Computed values

With r2SCAN, we obtain for CrSi6Ti2 [C222] a nearest-neighbour Si–Si distance of 2.47 Å, a shortest Cr–Si distance of 2.49 Å and a shortest Ti–Si distance of 2.53 Å.